At the r2SCAN meta-GGA level, PbHg<sub>4</sub>F<sub>10</sub> (No. 87) shows a number of electrons in occupied 6s states per Pb atom of 1.9, a barycentre of the filled part of the Pb 6s band referenced to the valence band edge E<sub>v</sub> of -4.13 eV, a number of electrons in occupied 6p states per Pb atom of 0.7, a barycentre of the filled part of the Pb 6p band referenced to the valence band edge E<sub>v</sub> of -3.41 eV, a number of electrons in occupied 5d states per Hg atom of 9.9 and a barycentre of the filled part of the Hg 5d band referenced to the valence band edge E<sub>v</sub> of -4.20 eV.
According to r²SCAN+U, sodium dineptunate (Na<sub>2</sub>Np<sub>2</sub>O<sub>7</sub>) (No. 12) has a number of electrons in occupied 6d states per Np atom of 1.7, a barycentre of the filled part of the Np 6d band referenced to the valence band edge E<sub>v</sub> of -3.52 eV, a number of electrons in occupied 5f states per Np atom of 3.6, a barycentre of the filled part of the Np 5f band referenced to the valence band edge E<sub>v</sub> of -1.60 eV, a number of electrons in occupied 2p states per O atom of 4.5 and a barycentre of the filled part of the O 2p band referenced to the valence band edge E<sub>v</sub> of -2.50 eV.
According to r2SCAN meta-GGA, Np<sub>2</sub>Rh<sub>3</sub>Ir<sub>3</sub> (No. 47) has a number of electrons in occupied 6d states per Np atom of 2.9, a neptunium 6d band centre (filled states only, Fermi level at zero) of -3.55 eV, a number of electrons in occupied 5f states per Np atom of 3.9, a neptunium 5f band centre (filled states only, Fermi level at zero) of -1.11 eV, a number of electrons in occupied 4d states per Rh atom of 8.1 and a rhodium 4d band centre (filled states only, Fermi level at zero) of -2.76 eV.
According to r²SCAN+rVV10, CsTlZn<sub>2</sub>Cl<sub>8</sub> (No. 148) has a number of electrons in occupied 5p states per Cs atom of 6.0, a barycentre of the filled part of the Cs 5p band referenced to the valence band edge E<sub>v</sub> of -6.01 eV, a number of electrons in occupied 6s states per Tl atom of 1.0, a barycentre of the filled part of the Tl 6s band referenced to the valence band edge E<sub>v</sub> of -6.63 eV, a number of electrons in occupied 6p states per Tl atom of 1.3 and a number of electrons in occupied 3d states per Zn atom of 10.